Calculated properties

formula, case, method, Voronoi atomic spin population ρ [electrons]
gallium(III) phosphide, "Li substituting for Ga, charge -1, spin 1/2, about C3v symmetry, nucleus: P with 4 Ga at 2.36 to 2.38 Å, 3.75 Å from the atom with the most spin, mean of 3 alike", DD-PBE0 on HSE06 geometries, 0.047